Computed values

formula & symmetry & method & long-time d-shell moment in the paramagnet (maximum over sites) [μ_B] & highest instantaneous on-site magnetic moment of the d electrons [μ_B] & quasiparticle mass enhancement factor m*/mb \\
\hline
cubic V₃W₅ & Im3̄m, No. 229 & PBEsol+DMFT & 0.060 & 1.781 & 1.091 \\